Simulation summary

Task: estimate the LDA result for the Li_Cu⁰ defect in orthorhombic ordered K0.5Li0.5CuCl2 (No. 23) (32-atom cell, from the pure elements) (remark: doubtful: it includes the strain energy of another functional's geometry).
Answer: E_form -2.4 eV